According to PET-MAD (a learned potential), a Σ5(210) GB in Mo with S substituted at the compressed site has a segregation energy per defect of -1.91 eV, a boundary energy of 0.57 J/m² and an excess volume of 0.852 Å.

According to DFT-r2SCAN, a Σ11(332) grain boundary in Cu with its roomy atom taken out has an excess volume of 0.607 Å and a specific resistance of 0.293 fΩ m².

According to HSE06 (VASP, unrelaxed), sample 5 of the contact of amorphous Ti₀.₅₀Si₀.₅₀ on silicon with Si replaced by B at plane 4, site 2 (4 Si neighbours) has a segregation energy from the bulk of -0.89 eV and a shift of the electron barrier of 0.743 eV.

According to LDA (VASP, mesh ang: 32), a Σ27(115) grain boundary in Co with Si for its tight atom has a segregation energy per defect of -0.0300 eV.

According to r²SCAN (our DFT code, four layers), the O-covered Fe–Co–Fe(110) surface under a strain of +3% has a O adsorption energy at 1/4 ML of -3.71 eV.

At the r²SCAN (VASP, on a learned potential's structure, mesh ang: 32) level, the Ir Σ11(113) GB with S substituted at its most open site shows a segregation energy per defect of -1.30 eV and a boundary energy of -1.11 J/m².

At the r²SCAN (VASP, on a learned potential's structure) level, the Si²⁺ → Si³⁺ → O hop of B in Si(110)/SiO₂ interface model E (net charge +1, entry 42, Si–Si = 2.34 Å, Si–O–Si = 141°) shows an energy change in the hop of 0.120 eV.

According to a tunnelling model on HSE06+SOC, sample 8 of the contact of amorphous Ti₀.₅₀Si₀.₅₀ on silicon with Si replaced by In at plane 5, site 3 (4 Si neighbours) has a log10 of the contact resistivity in Ω cm² of -9.30.

According to LDA (SIESTA, on a learned potential's structure, single-ζ), a Σ13(320) grain boundary in Mo with substitutional C at the loose site has a specific resistance of 0.788 fΩ m².

According to DFT-HSE06, F hopping along Si⁰-Si²⁺-O at a Si(001)/SiO2 interface, model B (entry 22: Si-Si 2.35 Å, Si-O-Si 142°) with charge -1 has a migration barrier of 1.46 eV.

According to CCSD(T) at the basis limit, the formation of H₃Si–B(OH)–SiH₂OH from B(OH) and H₃Si–SiH₂OH by insertion has an insertion barrier of 32.13 kJ/mol, a reaction energy of -181.23 kJ/mol and a singlet-triplet gap of the attacker of 299.75 kJ/mol.

At the r²SCAN (our DFT code, on a learned potential's structure, transmission mesh ang: 130) level, the Mo Σ11(332) GB with O substituted at its most open site shows a specific resistance of 0.921 fΩ m².

At the a tunnelling model on HSE06+SOC level, Ga substituting for Ge in plane 3 (site 5, 2 Ge and 2 Si neighbors) at the a-Ti₀.₅₀(Si,Ge)0.50/Si₀.₅Ge₀.₅ interface, wide sample 7 shows a log10 of the contact resistivity in Ω cm² of -9.22.

According to r²SCAN (our DFT code, on a learned potential's structure, mesh ang: 48), the O-doped Cu Σ5(210) grain boundary (interstitial site 2, 2× cell) has a segregation energy per defect of -1.12 eV and a boundary energy of 0.37 J/m².

At the the mean of r²SCAN and BEEF-vdW level, oxygen adsorbed on Ir(111) strained by +5% shows a O adsorption energy at 1/4 ML of -2.14 eV, a O adsorption energy from 1/4 to 1/2 ML of -1.46 eV, a O adsorption energy from 1/2 to 1 ML of -1.04 eV, a change in work function at 1/4 ML of -0.05 eV, a upright O vibration at 1/4 ML of 387 cm⁻¹ and an energy of swapping the top two layers under oxygen of 0.00 eV/atom.

At the DFT-HSE06 level, the Si²⁺ → O → Si²⁺ hop of P in Si(001)/SiO₂ interface model A (across 10, Si–O–Si = 139°) shows a formation energy relative to the atom in crystalline Si of 2.49 eV.